Simulation summary

single F atom on a freestanding h-BN monolayer with one N vacancy, TS for traversing the defect, its two faces distinct once relaxed, one named upper by convention / r²SCAN+rVV10 / z − z<sub>mid</sub> (height above the sheet's mid-plane) -0.02 Å / net Bader charge of fluorine -0.89 e / local magnetic moment of F (PAW sphere) 0.00 μB / minimum F(guest)–B(sheet) distance 1.40 Å / maximum displacement d<sub>max</sub> of any atom in the sheet 0.76 Å / distortion energy of the sheet 2.25 eV
one sulfur atom on free-standing monolayer hexagonal BN with a Stone–Wales defect, TS for traversing the defect, its two faces distinct once relaxed, one named upper by convention / r²SCAN+rVV10 (remark: bonds of the sheet break open; new bonds form within the sheet; leaves out a step that changes one of the sheet's bonds; the atom heals the defect) / z − z<sub>mid</sub> (height above the sheet's mid-plane) -0.06 Å / net Bader charge of sulfur -1.44 e / local magnetic moment of S (PAW sphere) 0.00 μB / minimum S(guest)–B(sheet) distance 1.72 Å / maximum displacement d<sub>max</sub> of any atom in the sheet 1.92 Å / distortion energy of the sheet 4.81 eV
single Mg atom on free-standing monolayer 1H-MoTe<sub>2</sub> with one Te of the top layer substituted by O, adsorption site on approach from below / r²SCAN+rVV10 (remark: this method missed its lab check) / Δz from the sheet mid-plane (positive upward) -4.30 Å
single Re atom on free-standing ML h-BN with an N-rich 5-7 tilt grain boundary (N-N bonds, misorientation 21.8°), where the adatom comes to rest after approaching the upper face / r²SCAN+rVV10 (remark: this method missed its lab check) / Δz from the sheet mid-plane (positive upward) 3.04 Å